crystal, space group, system, method, remark, result
α-magnesium chloride, R3̄m, -, PBE+D3(BJ), -, shear modulus (Hill average) 13.02 GPa; Young's modulus (Hill average) 32.79 GPa; elastic constant C11 72.99 GPa; elastic constant C12 18.58 GPa; elastic constant C13 7.59 GPa
TiRuO₄, P4̄2₁m, -1% strain applied along the [001] axis, SevenNet-0 (machine-learned potential), without LO-TO splitting, highest zone-center phonon frequency 701 cm⁻¹